According to r2SCAN, V_O near the SiO2/Si(001) interface, model 2 (at a depth of 5.2 Å in amorphous SiO2 from interface 1, 2-fold coordinated by Si) (remark: one site in one model; the same calculation in HSE06 missed its lab check) has an effective correlation energy U_eff at charge state +1 of -2.10 eV.
At the HSE06 level, an interstitial O2 in amorphous InGaZnO_x (In:Ga:Zn = 2:1:1) (site next to a void, relaxing at q = 0 to triplet O2 with no O–metal bonds) (remark: a learned potential made the glass; not checked against measurements, and a related check on crystals missed; one site in one model) shows a correlation energy U of 0.45 eV.